1. AlAsS₄ in P4̄2c, no. 112: hybrid DFT (HSE06) theoretical VBM–CBM gap 3.26 eV
2. RbCrTe₂ in R3̄m, no. 166: hybrid DFT (HSE06) theoretical VBM–CBM gap 0.78 eV
3. CsPt6Te2 in Fmmm: r2SCAN+rVV10 K_0 60 GPa
4. CrB in Pnma: DFT (r2SCAN) maximum atomic magnetic moment μ_max 1.07 μ_B, magnetization 0.00 T, spin polarization ratio at the Fermi energy (absolute value) 0.00 %, energy advantage of parallel spin alignment over the best alternative arrangement -20 meV per magnetic atom
5. TlGaTe2 in I-42d: r2SCAN+rVV10 calculated density 6.57 g cm⁻³, energy relative to competing phases 86 meV atom⁻¹, E_coh 2.96 eV/atom
6. SrSc3O5 in Cmcm, (110) surface: DFT (r2SCAN) γ_surf 1.12 J/m2
7. Sc₂Hf₆N₉ in P3̄1m, no. 162: DFT (r2SCAN) shear modulus μ 159 GPa, E-modulus 385 GPa
8. Ti₂AlB₆ in C2/m, no. 12: DFT (r2SCAN) theoretical VBM–CBM gap 0.00 eV
9. K₄Li₃Tl₂Ga₃F₁₈ in Immm, no. 71: DFT (r2SCAN) K_0 54 GPa
10. BaReF₆ in R3̄m, no. 166: r2SCAN (on a learned potential's structures, which DFT didn't relax again where its forces were small, with any size correction from that potential's own relaxations) (remark: here with no correction for the supercell's size) E_m (F vacancy, 3D) 0.38 eV
11. Rb2CuCl3 in Pnma: hybrid DFT (HSE06) theoretical VBM–CBM gap 3.83 eV
12. ordered Mg₀.₅Zn₀.₅BeTe₂ in Pc, no. 7, tellurium-site antimony: the study of a defect (r2SCAN, against HSE06's band edges, with one trapped carrier's self-interaction removed) E_form (mid-gap Fermi level, growth conditions favoring the defect) 0.44 eV
13. Sc₂Zr₂Tl₄C₃ in P3̄m1, no. 164: DFT (r2SCAN) calculated density 8.70 g cm⁻³, E_coh 5.17 eV/atom, density of states at the Fermi level 0.345 per eV per atom
14. ordered Zn₂In₁.₅Al₁.₅SbN₆ in P1, no. 1, nitrogen vacancy: a hydrogen-like model (on r2SCAN+rVV10's band mass) (remark: a hydrogen-like estimate) donor level below the CBM (DD-RSH-CAM) 0.02 eV, distance of the deepest anion-vacancy transition level from the closest band edge in DD-RSH-CAM 0.02 eV
15. Cs₁₀Ag₅MnTa₄Te₂₀ in Fdd2, no. 43: r2SCAN+rVV10 formation energy per atom -0.75 eV/atom
16. ordered RhIn₀.₅Ga₀.₅ in P4/mmm, no. 123, hydrogen interstitial: DFT (r2SCAN) binding energy for single-H insertion -0.81 eV